{"formula": "gaseous NiI(NH2)", "case": "name: amidoiodonickel", "xc": "binary-encounter-Bethe (BEB) theory on Hartree-Fock orbitals with an ωB97M-V threshold", "remark": "not checked against measurements; Hartree-Fock's electronic state may differ from DFT's", "electron-impact ionization rate coefficient (Maxwellian electrons, kT = 2 eV) [m³/s]": 6.9e-16, "electron-impact ionization rate coefficient (Maxwellian electrons, kT = 3 eV) [m³/s]": 4.5e-15, "electron-impact ionization rate coefficient (Maxwellian electrons, kT = 5 eV) [m³/s]": 2.3e-14, "electron-impact ionization rate coefficient (Maxwellian electrons, kT = 10 eV) [m³/s]": 9.6e-14}
{"formula": "reaction 8 Al(C2H5)3(g) + RuCl2(CO)3(g) → RuAl6(s) + 2 AlCl(g) + 12 C2H4(g) + 12 C2H6(g) + 3 CO(g)", "xc": "RPBE//rev-vdW-DF2", "remark": "this method missed its lab check, putting depositions too far uphill", "electronic reaction energy [eV]": -0.17, "reaction free energy with each gas at 1 bar (200 °C) [eV]": -12.94, "reaction free energy with each gas at 1 bar (300 °C) [eV]": -15.42, "reaction free energy with each gas at 1 bar (400 °C) [eV]": -17.83}
{"formula": "adlayer of atomic Sc on Sc/Si-terminated ScSi(010) (axes c < a < b)", "case": "lateral cell area: 1.16 nm²", "xc": "optB88-vdW//rev-vdW-DF2", "remark": "not checked against measurements; lies above a mixture of thinner and denser layers in rev-vdW-DF2", "mean formation energy per adsorbate (3.4 per nm², against Sc(s)) [eV]": 0.64, "mean formation energy per adsorbate (8.6 per nm², against Sc(s)) [eV]": 0.27}
{"formula": "planar-constrained hexagonal h-GaN with 16.7% of the cations replaced by Gd", "case": "in-plane cell vectors of the wurtzite phase's (0001) plane scaled by -2% biaxial strain, one special quasi-random Ga40Gd8N48 cell", "xc": "DFT-PBEsol", "remark": "not checked against measurements", "lattice constant a [Å]": 3.227, "lattice constant c [Å]": 5.785}
{"formula": "gas-phase ion-pair dissociation e⁻ + GeH2(CO) → GeH(CO)⁺ + H⁻ + e⁻", "xc": "ωB97M-V//ωB97X-D3(BJ)", "remark": "not checked against measurements", "thermochemical threshold energy at 0 K [eV]": 9.56}
{"formula": "monoclinic HfO2", "sg": "No. 14", "case": "N–Al defect pair (N_O–Al_Hf), charge +3, spin 1/2, on the O site with 3 Hf at a mean 2.08 Å, about C1 symmetry, nucleus: Hf with 6 O at 2.00 to 2.24 Å and 1 N at 2.84 Å, 2.84 Å from the atom with the most spin", "xc": "DFT-HSE06", "remark": "the isotropic part lacks core polarization", "isotropic ¹⁷⁷Hf hyperfine coupling a [MHz]": -2.44, "axial ¹⁷⁷Hf hyperfine coupling b (A∥ = a + 2b) [MHz]": 1.76}
{"formula": "non-crystalline Ga-Zn oxide of metal composition Ga:Zn = 2:1", "case": "O atom (bonded to 2 Ga and 1 Zn at 1.83 to 1.99 Å) (the higher in coupling of 2 such), pristine, quenched model 1", "xc": "r2SCAN with semicore states", "remark": "such values missed their lab check; a learned potential made the glass; the sign means little, as η is near 1", "quadrupole coupling C_Q of ¹⁷O [MHz]": 4.53}
{"formula": "clean Mo(110) surface", "case": "reaction Ru(tmm)(CO)3 → C7H5O3Ru* + H* (by C-H scission; Ru(tmm)(CO)3 = tricarbonyl(trimethylenemethane)ruthenium) at a full inhibitor layer of bis(dimethylamino)dimethylsilane (bound by SiMe2(NMe2)2 → SiC6H17N2* + ½ H2; 2.0 per nm²), slab cell with a surface area of 1.54 nm²", "xc": "optB88-vdW//r2SCAN+rVV10", "remark": "not checked against measurements; an unconfirmed saddle; the inhibitors move aside, over an unknown barrier", "transition-state energy (relative to the separated reactants) [eV]": -0.31, "shift of the transition-state energy by the inhibitor (inhibited less uninhibited surface, each at its best site) [eV]": 3.98}
{"formula": "amorphous phase of In-Ga-Zn-O with 2:1:2 cation stoichiometry", "case": "O atom (of a hydroxyl; neighbours In at 2.12 Å (which has 6 O), Zn at 2.15 Å (5 O), In at 2.34 Å (6 O); H at 1.005 Å; 1.0 Å from the defect) at interstitial H (charge +1; as a hydroxyl; nearest metals In at 2.5 Å, In at 2.7 Å, In at 2.8 Å, Zn at 2.8 Å and In at 2.9 Å), 1 eV line broadening, absolute energy scale set by the measured peak of ZnO", "xc": "r2SCAN with half a core hole", "remark": "such values missed their lab check; a learned potential made the glass; includes a lasting rearrangement of the glass", "onset of the O K-edge absorption (where the cross-section reaches 0.25 Mb) [eV]": 532.82, "centroid of the O K-edge absorption (over 528 to 548 eV) [eV]": 540.19, "peak energy of the O K-edge absorption (1st of 3 peaks) [eV]": 534.3, "peak energy of the O K-edge absorption (2nd of 3 peaks) [eV]": 536.4, "peak energy of the O K-edge absorption (3rd of 3 peaks) [eV]": 540.9}
{"formula": "CoCl2(10-14)", "case": "reaction Co* + 2 Cl* + C2H6(g) → Co vacancy + CoCl(C2H5)(g) + HCl(g) at a top Co atom (originally bonded to 5 Cl), 1.49 nm² cell", "xc": "rev-vdW-DF2//r2SCAN+rVV10", "remark": "r2SCAN+rVV10 missed its lab check on which materials etch; another spin state is close in energy", "overall reaction energy per atom removed [eV]": 3.98}
{"formula": "gaseous RuHF⁺", "case": "quartet, cation of: fluorohydridoruthenium", "xc": "ωB97X-D3(BJ)", "harmonic wavenumber (mode 1 of 3 in ascending order) [cm-1]": 621, "harmonic wavenumber (mode 2 of 3 in ascending order) [cm-1]": 758, "harmonic wavenumber (mode 3 of 3 in ascending order) [cm-1]": 2214}
{"formula": "orthorhombic AlHf", "sg": "No. 63", "case": "C substituting for Al in an off-center position", "xc": "RPBE", "remark": "not checked against measurements", "formation energy relative to that of C's most stable site (extreme Hf-rich limit, where a native defect costs no energy) [eV]": 1.56, "formation energy relative to that of C's most stable site (extreme Al-rich limit, where a native defect costs no energy) [eV]": 2.74, "formation energy relative to that of C's most stable site (chemical potentials midway between their two extremes) [eV]": 2.15}
{"formula": "the gas-phase dissociation MnI⁺ → Mn + I⁺", "xc": "ωB97M-V//ωB97X-D3(BJ)", "remark": "not checked against measurements; includes a large, rough spin-orbit shift", "dissociation energy at 0 K [eV]": 4.79}
{"formula": "wurtzite AlN alloyed with Dy at 4.17% of the cation sites", "case": "zero pressure, one Al46Dy2N48 SQS", "xc": "r2SCAN+rVV10", "density [g/cm³]": 3.641, "effective polar phonon frequency (perpendicular to c) [cm-1]": 658, "effective polar phonon frequency (along c) [cm-1]": 599}
{"formula": "wurtzite Al0.67Sc0.33N(0001) sandwiched between short-circuited B-terminated TiB2(0001) electrodes", "case": "8-cation-layer monodomain film, minority cations ordered in zigzag chains, sharp interfaces, AlB2-structure TiB2 electrodes strained to the film lattice", "xc": "PBEsol with a finer k-mesh on r2SCAN+rVV10 geometries", "remark": "the same calculation in HSE06 missed its lab check; the electrode is strained by up to 6.8%; an electrode reconstructed", "electron barrier (interface that the polarization points away from) [eV]": 1.05, "electron barrier (interface that the polarization points toward) [eV]": 2.35, "hole barrier (interface that the polarization points away from) [eV]": 1.97, "hole barrier (interface that the polarization points toward) [eV]": 0.66}
{"formula": "low-density a-InGaZnO4 (ρ = 5.24 g/cm³)", "case": "In atom (bonded to 5 O; 3.89 Å from the defect) at interstitial H (charge +1; as a hydroxyl; nearest metals Zn at 2.7 Å, Zn at 2.7 Å, Zn at 2.7 Å, Zn at 3.5 Å and In at 3.8 Å)", "xc": "LAK on r2SCAN geometries", "remark": "such values missed their lab check, which had only other elements; a learned potential made the glass", "quadrupole coupling C_Q of ¹¹⁵In [MHz]": 232}
{"formula": "cyclo[C(CHCH3)CHCHCHCHCH] adsorbed on Ru(0001) precovered with 2.0 CN per nm²", "case": "1.02 nm² cell", "xc": "rev-vdW-DF2", "shortest bond from adsorbate C to surface Ru [Å]": 2.16, "longest C-C bond length within the adsorbate [Å]": 1.51}
{"formula": "monoclinic Al7N8Sc", "sg": "No. 8", "case": "substitutional P on the N site, ordered alloy, 2a site coordinated by 4 Al at an average distance of 1.94 Å, under the growth conditions most favorable for this defect, Δμ_P = -2.08 eV and Δμ_N = -3.05 eV relative to the elemental phases", "xc": "r2SCAN with HSE06 band edges + a polaron self-interaction correction", "remark": "the host itself is unstable; the chemical potentials are unsure; not checked against measurements", "formation energy with Fermi level at valence band top (charge +1) [eV]": 0.94}
{"formula": "Si2Cl6 on the Co/Si-terminated (110) surface of CoSi2", "xc": "rev-vdW-DF2", "longest Cl-Si bond length within the adsorbate [Å]": 2.08, "Si-Si bond length within the adsorbate [Å]": 2.37}
{"formula": "Ta-doped β-Ga2O3 (C2/m, 2.5% of Ga sites substituted, 9.5×10²⁰ cm⁻³)", "case": "ordered neutral dopants, site CN = 6 (O neighbors), undoped-host lattice (r2SCAN), w/o SOC", "xc": "LAK on r2SCAN geometries", "remark": "not checked against measurements; one dopant per cell can't show mixed charge states", "number of free electrons per dopant": 1}
{"formula": "cubic AlCo", "sg": "No. 221", "case": "Cl at an interstitial site, at 1 bar Cl2, assuming no compound formation", "xc": "PBEsol on rescaled r2SCAN geometries", "remark": "not checked against measurements; run without spin, though r2SCAN would give the crystal moments; the small cell strains the interstitial, raising its energy", "log10 of the solubility in Cl atoms per host atom (100 °C)": -95.6, "log10 of the solubility in Cl atoms per host atom (400 °C)": -54.9, "log10 of the solubility in Cl atoms per host atom (800 °C)": -36.0}
{"formula": "H-covered 2×2 InP(001) surface", "case": "reaction Ga(CH3)3(g) + H* → Ga(CH3)2* + CH4(g) (exchange with a surface group; the molecule's C atom bonds to the surface group's H atom, and the rest of the molecule stays on the surface) at a surface P atom, dimers with one H each, 1.39 nm² simulation cell", "xc": "rev-vdW-DF2//r2SCAN+rVV10", "remark": "not checked against measurements", "adsorption energy before reaction (negative if bound) [eV]": -0.81, "reaction energy (from the separated reactants to the separated products) [eV]": -1.02, "reaction energy (from the separated reactants to the adsorbed products, before desorption) [eV]": -1.18, "desorption energy of the gaseous product [eV]": 0.16}
{"formula": "4H-CSi", "sg": "No. 186", "case": "H–N defect pair (H_i–N_C), quasi-cubic C site, spin moment 1 μB in charge state +1 and 0 μB in charge state 0", "xc": "DFT-r2SCAN", "remark": "one charge is never the lowest (negative U); such values missed their lab check", "emission width at 0 K (electron capture at charge +1) [eV]": 0.54}
{"formula": "the aqueous equilibrium [Co(H2O)6]³⁺ + C6H5O7³⁻ ⇌ [Co(C6H5O7)(H2O)3] + 3 H2O", "case": "ligand, in any protonation state: citrate", "xc": "ωB97M-V/SMD//B3LYP-D4 with no outer waters", "remark": "this method missed its lab check; the method's mean absolute error on like measurements is 8.1 log units", "log10 of the binding constant at 25 °C": 45.7, "standard Gibbs energy of reaction at 25 °C [kJ/mol]": -260.6}